Simulation summary

isolated neutral N–I diatomic system, lowest-energy electronic solution found, head-on encounter, energy as ECM
functional: scalar-relativistic r²SCAN
remark: not checked against measurements
distance of closest approach at 1000 eV: 0.4581 Å
distance of closest approach at 3000 eV: 0.2922 Å

an isolated pair of neutral B and Os atoms, lowest electronic state found, head-on collision, by centre-of-mass energy
functional: scalar-relativistic r²SCAN
remark: not checked against measurements
distance of closest approach at 1000 eV: 0.4184 Å
distance of closest approach at 3000 eV: 0.2738 Å